crystal, space group, case, theory, computed band-gap energy [eV], experimental value
NbRuCo2, P4/mmm, -, hybrid DFT (HSE06), 0.00, -
monoclinic RuPt5, "C2/m, #12", -, r²SCAN+SOC, 0.00, -
rhombohedral ZrOHI, "R-3m, #166", P = 8 GPa, HSE06+D3(BJ), 3.03, -
trigonal CsRbTeF6, "P3, #143", -, DD-RSH-CAM, 9.00, -
triclinic ZnTlAlSe3Te, "P1, #1", -1.5% isotropic strain within the (001) plane, evGW@r²SCAN, 1.52, -
orthorhombic Li2H4O2BrI, "Pmm2, #25", -1% uniaxial deformation along [001], hybrid DFT (HSE06), 5.00, -
hexagonal ZrS2 (zirconium disulfide), "P63mc, #186", -, optB88-vdW, 1.01, ZrS2 (phase not stated): band gap = 1.7 eV (bulk)
monoclinic TiSnS2Se2, "Pm, #6", -, DFT (LDA), 0.00, -